Hf₃Ir₅B₂ (P4/mbm, tetragonal), free carriers (electrons) by HSE06+SOC -> S at carrier concentration 1e+18 cm⁻³ and T = 300 K 0 μV K⁻¹, S at carrier concentration 1e+19 cm⁻³ and T = 300 K 0 μV K⁻¹, S at carrier concentration 1e+20 cm⁻³ and T = 300 K 0 μV K⁻¹, S at carrier concentration 1e+21 cm⁻³ and T = 300 K 1 μV K⁻¹